First-principles data

In the lab, SrSnO3 (Pnma) shows a static permittivity of 12 (ceramic). We ran DFT (r2SCAN) on cubic perovskite strontium stannate and found that its static dielectric constant is 39.8. When tetragonal Hf₄TaN₄ (I4/m) is calculated with DFT (r2SCAN), the volume is 12.5 Å³ per atom. When chalcopyrite zinc silicon arsenide is calculated with hybrid DFT (HSE06), the lattice thermal conductivity in HSE06 at 300 K in the best direction is 21.24 W/(m K). We ran Boltzmann equation in r2SCAN+U on LiNbO3-type nickel titanate and found that its share of the lattice thermal conductivity that is tunnelling between modes at 300 K by the Boltzmann equation in r2SCAN+U is 3.28 % and its mean width of the phonons, as a share of their frequency, at 300 K by the Boltzmann equation in r2SCAN+U is 1.55 %.